| Compound | Space group | Case | experiment | Functional | Remark | Result |
|---|---|---|---|---|---|---|
| MgCdZn2S4 | P3m1 | neutral Cd vacancy, 32-atom cell | - | DFT-PBE | doubtful | total spin moment m<sub>s</sub> of the cell 0.404 μ_B; max. atomic spin moment m<sub>s</sub> 0.084 μ_B |
| TiAlO3 | R-3 | - | - | HSE03 | - | max. atomic spin moment m<sub>s</sub> 0.666 μ_B |
| Sn<sub>2</sub>SiGe<sub>5</sub> | Ima2, no. 46 | - | - | DFT (LDA) | doubtful: it includes the strain energy of another functional's geometry | enthalpy of mixing ΔH<sub>mix</sub> from the Amm2 end members Sn<sub>3</sub>Ge<sub>5</sub> and Si<sub>3</sub>Ge<sub>5</sub> 26.50 meV per atom |
| AlGaP<sub>2</sub> | R3m, no. 160 | neutral oxygen in an interstitial position (O<sub>i</sub>), 28-atom cell | - | DFT-PBE | - | maximum host-atom displacement Δr<sub>max</sub> 0.447 Å |
| Rh3Si2 | P-3m1 | (0001) surface, 5.0 Å film | - | DFT-PBE | - | density of states within about 0.2 eV of the Fermi energy 0.576 states/eV per atom |
| CuAl2-type NiTa<sub>2</sub> | - | (101) facet, 5.8 Å film | - | EAM (force field) | - | γ<sub>surf</sub> 2.30 J m-2 |
| ferroelectric lithium niobate | - | - | shear modulus 66.86 GPa (trigonal, single crystal, 298 K, Hill average of single-crystal constants, adiabatic, ultrasonic pulse), Young's modulus 170 GPa, C11 203 GPa (single crystal, constant field), C12 53 GPa (single crystal), C13 75 GPa (trigonal, single crystal, 293 K, ultrasonic), C33 241.3 GPa (single crystal, congruent composition) | MACE-MPA-0 (machine-learned potential) | - | G<sub>VRH</sub> 43.03 GPa; modulus of elasticity (Hill average) 112.0 GPa; C11 170.8 GPa; C12 58.46 GPa; C13 50.80 GPa; C33 186.7 GPa |
| Bi4SeTe5 | Pm | sheet, 2 layers | - | PBE+D3 | doubtful | electron affinity (EA) 4.68 eV |
| tungsten digermanide | I4/mmm, no. 139 | (110) facet, 4.7 Å film | - | RPBE | - | density of states within about 0.2 eV of the Fermi energy 0.905 states/eV per atom |
| In<sub>5</sub>P<sub>2</sub>AsSb<sub>2</sub> | Cm, no. 8 | - | - | B3LYP | doubtful: the k-mesh, or the interpolation on it, may be too coarse | calculated largest gap near E<sub>F</sub> 0.526 eV; calculated electronic gap between occupied and empty levels 0.526 eV |
| Ga<sub>8</sub>Se<sub>5</sub>S<sub>3</sub> | P3m1, no. 156 | neutral native gallium interstitial (Ga<sub>i</sub>), 48-atom cell, from the pure elements | - | r2SCAN+rVV10 | - | energy of formation 2.15 eV |
| Zr3ScInGa | P3m1 | - | - | MACE-MPA-0 (machine-learned potential) | - | G<sub>VRH</sub> 45.88 GPa; modulus of elasticity (Hill average) 118.2 GPa; maximum phonon frequency at Γ (simulation cell) 211.5 cm⁻¹; enthalpy of mixing ΔH<sub>mix</sub> from the P-6m2 end members Sc<sub>4</sub>InGa and Zr<sub>4</sub>InGa 25.72 meV per atom |
| PdNiGe2 | Pmn21 | (100) surface, 7.0 Å film | - | PET-OMat-S (machine-learned potential) | - | γ<sub>surf</sub> 1.10 J m-2 |
| In<sub>3</sub>PSb<sub>2</sub> | P3m1, no. 156 | lead at the indium position (Pb<sub>In</sub>) (next to 4 Sb), 1 in 12 | - | r2SCAN+rVV10+SOC | doubtful: it includes the strain energy of another functional's geometry | substitutional energy 1.18 eV |
| B2 GaNi | Pm-3m, no. 221 | manganese at the nickel position (Mn<sub>Ni</sub>), 1 in 16 | - | DFT-r2SCAN | - | density of states within about 0.4 eV of the Fermi energy 0.459 states/eV per atom; spin polarization near the Fermi level -4.61 %; max. atomic spin moment m<sub>s</sub> 3.015 μ_B |
| PtZrGe | F-43m, no. 216 | - | - | HSE06@PBE | - | calculated minimum direct band gap 2.454 eV |